{"compound": "In3Se", "space_group": "R-3m, No. 166", "method": "r2SCAN+rVV10", "net magnetization [μ_B/atom]": 0.00}
{"compound": "ZrGeSb", "space_group": "P4/nmm", "method": "PBEsol", "bulk modulus B0 [GPa]": 110}
{"compound": "Y2ThN", "space_group": "Immm, No. 71", "method": "r2SCAN+rVV10", "remark": "the magnetic order is undecided", "net magnetization [μ_B/atom]": 0.15}
{"compound": "Hg2ZnTe3 (22-1) surface", "space_group": "Cc, No. 9", "method": "r2SCAN+rVV10", "γ_surf [J m-2]": 0.36}
{"compound": "Ba16InAl31O64", "space_group": "P1, No. 1", "method": "HSE06", "calculated band gap [eV]": 5.56}
{"compound": "ZrRuTe", "space_group": "F-43m", "method": "DD-r2SCANH with spin-orbit coupling", "calculated band gap [eV]": 1.71}
{"compound": "Pd2BiTe", "space_group": "P-6m2, No. 187", "method": "r²SCAN", "energy of oxygen adsorption with the regularized-restored SCAN (r²SCAN) functional [eV]": 1.87, "CO adsorption energy using the regularized-restored SCAN (r²SCAN) functional [eV]": -1.21, "E_ads(O) − E_ads(CO) (r²SCAN) [eV]": 3.077}
{"compound": "Pd3InC", "space_group": "Pm-3m, No. 221", "method": "r²SCAN", "net magnetization [μ_B/atom]": 0.00}